DFT results

We ran DFT-r2SCAN on FeIr3Ag2Rh10 in Pmm2 (two solute atoms near each other) and found that its average DOS within approximately ±0.4 eV of the Fermi level is 1.133 states/eV per atom, its spin polarization near EF is -2.87 %, its largest on-site spin moment is 3.430 Bohr magnetons and its pair association energy (negative favors association) is -0.153 eV.
When a Sn atom occupying an In lattice site in TiAl3-type Pd3In in I4/mmm (sublattice concentration 1/8) is calculated with DFT-PBEsol (remark: doubtful: the average over energy may be far from the value at the Fermi level itself, and can even change the other way), the average DOS within approximately ±0.4 eV of the Fermi level is 0.542 states/eV per atom.
We ran mBEEF on an Al atom occupying a Ga lattice site in Ca4GaP in P4/mmm (doped with 12.5% aluminum) and found that its average DOS within approximately ±0.4 eV of the Fermi level is 0.386 states/eV per atom.
When a Sn atom occupying a Cr lattice site in L12-ordered CrPt3 (sublattice concentration 1/8) is calculated with DFT-HSE06, the average DOS within approximately ±0.4 eV of the Fermi level is 0.723 states/eV per atom, the spin polarization near EF is 30.42 % and the largest on-site spin moment is 3.532 Bohr magnetons.
When a Sb atom occupying a Ru lattice site in B2 RuAl in Pm-3m (sublattice concentration 1/16) is calculated with DFT-PBEsol, the average DOS within approximately ±0.4 eV of the Fermi level is 0.610 states/eV per atom.
We ran DFT-HSE06 on neutral interstitial C in Hf4Nb2Al3C3 in C2/c (calculated in a cell of 24 atoms) and found that its average DOS within approximately ±0.4 eV of the Fermi level is 0.287 states/eV per atom.
When a Mo atom occupying a Zr lattice site in Zr2VFe3 in R-3m (sublattice concentration 1/8) is calculated with DFT-r2SCAN (remark: doubtful), the average DOS within approximately ±0.4 eV of the Fermi level is 0.765 states/eV per atom, the spin polarization near EF is 17.11 %, the total spin magnetic moment of the cell is 17.9 Bohr magnetons and the largest on-site spin moment is 2.479 Bohr magnetons.
We ran r2SCAN+rVV10 on a Ni atom occupying a W lattice site (6-fold site) in W2As3 in C2/m (sublattice concentration 1/12) and found that its average DOS within approximately ±0.4 eV of the Fermi level is 0.363 states/eV per atom.